Calculated properties

RPBE//rev-vdW-DF2 gives *CH<sub>3</sub>OH → *CH<sub>2</sub>OH + *H on Mo(110) predosed with oxygen to 8.0 atoms nm⁻² (cell cross-section 1.12 nm^2) an activation energy from the adsorbed reactant of 1.43 eV, a transition-state energy relative to the separately adsorbed products of 1.07 eV and a TS energy shift, covered minus clean surface, gas-referenced of 0.60 eV.
optB88-vdW//rev-vdW-DF2 gives the reaction Ru(CO)* → Ru* + CO* on Al-terminated RuAl(100) precovered with 16.7 O per nm² (1.07 nm² cell) (remark: the same calculation in rev-vdW-DF2 missed its lab check on clean surfaces' barriers; the surface itself rearranges; the layer rearranges into a lower form than its reference; the layer has a lower arrangement that the search missed; counts from the reactant's rearranged layer; the top may be too high, as its layer is in a higher form than the reactant's; only an estimate, as no saddle converged) an activation energy from the adsorbed reactant of 1.44 eV.
optB88-vdW//rev-vdW-DF2 predicts that Cl-precovered Ru(0001) (6.9 × 10¹⁴ Cl cm⁻²): H<sub>2</sub>* → 2 H* (cell cross-section 1.02 nm^2) (remark: the same calculation in rev-vdW-DF2 missed its lab check on clean surfaces' barriers) has an activation energy from the adsorbed reactant of 0.25 eV and a transition-state energy relative to the separately adsorbed products of 0.63 eV.
optB88-vdW//rev-vdW-DF2 predicts that the reaction Ni(acac)* → Ni* + acac* on Al-terminated Ni2Al3(10-11) (acac: acetylacetonate) (remark: the same calculation in rev-vdW-DF2 missed its lab check; the barrier may be too low, as DFT didn't follow the whole path; the barrier may be far too high, as the path may not begin at the reactant's lowest pose; an earlier saddle may be higher) has an activation energy from the adsorbed reactant of 0.90 eV.
r²SCAN+rVV10//rev-vdW-DF2 gives the reaction Ni(dmap)2* → Ni(dmap)* + dmap* on Ni/Si-terminated NiSi(111) precovered with 2.6 Si per nm² (1.54 nm² cell, dmap: 1-dimethylamino-2-propoxide) (remark: the same calculation in rev-vdW-DF2 missed its lab check on clean surfaces' barriers; the path may rise further; only an estimate, as no saddle converged) an activation energy from the adsorbed reactant of 0.11 eV and an E<sub>TS</sub> − E(gas-phase reactant) of -1.94 eV.
r²SCAN+rVV10//rev-vdW-DF2 predicts that the H<sub>2</sub>O<sub>2</sub>* → OOH* + H* step on the (111) facet of Rh precovered with 1.3 hfac per nm² (1.57 nm² cell, hfac: hexafluoroacetylacetonate) (remark: the same calculation in rev-vdW-DF2 missed its lab check on clean surfaces' barriers; an adsorbed state may be short-lived; only an estimate, as no saddle converged; the slab's lower magnetic state isn't used; a reactant or product has no intact minimum) has an activation energy from the adsorbed reactant of 0.89 eV.
optB88-vdW//rev-vdW-DF2 gives the reaction SiH2Cl2* → SiH2Cl* + Cl* on Si-terminated TaSi2(10-12) precovered with 3.9 N(CH3)2 per nm² (1.53 nm² cell) (remark: the same calculation in rev-vdW-DF2 missed its lab check on clean surfaces' barriers; an adsorbed state may be short-lived; it may split as it lands; the layer rearranges into a higher form than its reference, and a lower one may exist; further bonds break past the saddle) an activation energy from the adsorbed reactant of 0.96 eV.
optB88-vdW//rev-vdW-DF2 predicts that the reaction Ni(CH2CHCH2)(Cp)* → Ni(CH2CHCH)(Cp)* + H* on Ni-terminated δ-Ni2Si(100) (axes b < a < c) precovered with 13.4 Si per nm² (1.05 nm² cell) (remark: the same calculation in rev-vdW-DF2 missed its lab check on clean surfaces' barriers; the surface itself rearranges) has an activation energy from the adsorbed reactant of 1.70 eV and an E<sub>TS</sub> − E(gas-phase reactant) of -0.63 eV.